First-principles data

DFT-r2SCAN run on rhombohedral GdPaO₄ (space group R-3m) finished: net magnetic moment μ = 0.00 μB per atom
HSE06+D3 run on monoclinic BSe (space group C2/m) finished: theoretical direct band gap = 2.98 eV, theoretical electronic band gap E_g with SOC included = 2.87 eV, calculated density = 4.73 g/cm^3, decomposition energy (negative if stable) = -85 meV atom⁻¹